1. Bi4 Cd2 Ge1 Si1 (I$\bar{4}$, no. 82): r²SCAN+D3(BJ) calculated band gap 0.00 eV
2. Au2 Cs1 O4 Rb1 (Amm2, no. 38): DFT-r2SCAN calculated band gap 1.90 eV
3. Cl1 Cu2 I3 Zn1 (Cm, no. 8): GFN1-xTB (tight binding) calculated band gap 2.47 eV
4. Li3AgTe (P63/m): DFT-HSE06 calculated band gap 0.00 eV
5. ruthenium (R$\bar{3}$m, no. 166): DFT-HSE06 calculated band gap 0.00 eV; vs experiment: Ru (hexagonal, P63/mmc): band gap = 0 eV (a metal, no gap)
6. Co1 Ir3 Sb4 Te4 (R3, no. 146), +2.4% biaxial strain in the (0001) plane, other dimensions held: DFT-HSE06 calculated band gap 1.12 eV
7. Al2 Co3 W1 (P4/mmm, no. 123), +1.5% biaxial strain in the (001) plane, other dimensions held: DFT-HSE06 calculated band gap 0.00 eV
8. C4 Nb3 Zr1 (Pmmm, no. 47): DFT-HSE06 calculated band gap 0.00 eV